| Crystal | Space group | Method | Remark | Energy of mixing from TaSiTe and ZrSiTe in the P4/nmm structure [meV/atom] |
|---|---|---|---|---|
| Zr3TaSi4Te4 | I4mm, No. 107 | vdW-DF-C09 | doubtful: it includes the strain energy of another functional's geometry | 8.963 |